Calculations on gaseous RuBr3 with PBE0-D3(BJ) yield an energy of the sextet relative to the quartet of 20.9 kJ/mol and an energy of the doublet relative to the quartet of 44.6 kJ/mol.
Calculations on gaseous RuCl3 with ωB97M(2)//PBE0-D3(BJ) yield an energy of the sextet relative to the quartet of 42.1 kJ/mol and an energy of the doublet relative to the quartet of 35.3 kJ/mol.
With ωB97M-V//PBE0-D3(BJ), we obtain for gaseous FeBr (remark: a ground state's spin is unsure) an energy of the sextet relative to the quartet of 17.1 kJ/mol.